Calculated properties

Y2Au4Ga5 [Fmmm, #69]; r²SCAN; cell volume per atom: 19.6 Å³/atom
ordered PdPtSe0.5S1.5 [P-4m2, #115]; r²SCAN; resistivity–mean free path product along the worst axis: 840 ×10⁻¹⁶ Ω m²
BaCuP [Cmcm]; r2SCAN+rVV10; mean Bader atomic volume of barium: 29.3 Å³; mean Bader atomic volume of copper: 18.1 Å³; mean Bader atomic volume of phosphorus: 35.0 Å³
La6SiSe3S2 [C2/m]; r2SCAN+rVV10; avg. Bader charge (La): 1.57 e; avg. Bader charge (Si): -1.92 e; avg. Bader charge (Se): -1.45 e; avg. Bader charge (S): -1.57 e
Zr2V4Si3C3 [C2/c]; r²SCAN; number of 4d electrons per zirconium atom in filled states: 3.1; occupied Zr 4d band centre relative to EF: -3.21 eV; number of 3d electrons per vanadium atom in filled states: 3.9; occupied V 3d band centre relative to EF: -2.73 eV; number of 3p electrons per silicon atom in filled states: 2.9; number of 2p electrons per carbon atom in filled states: 3.2
MnCo2Ni8 [C2/m, #12]; r²SCAN; stiffness coefficient c11: 362 GPa; stiffness coefficient c12: 164 GPa; stiffness coefficient c13: 96.7 GPa; stiffness coefficient c22: 272 GPa; stiffness coefficient c23: 171 GPa; stiffness coefficient c33: 360 GPa
ScHf2P2 [P4/mbm, #127]; r²SCAN; bulk elastic modulus: 138 GPa
C7H7N5O3 [P-1, #2]; HSE06; calculated band gap Eg: 4.07 eV